Calculations on the etch step (*Si)2(*SiCl)SiCl + Cl2(g) → (*Si)2SiCl2 + *SiCl2 (Cl2 breaking the Si-Si dimer bond) on Si(100)-(2×1), with one Cl on each dimer atom (1.18 nm² cell) with HSE06-D3(BJ)//r2SCAN+rVV10 (remark: not checked against measurements) yield a binding energy of the reactant on the surface before reaction (negative if bound) of -0.19 eV and a product energy with respect to the separated reactants of -1.54 eV.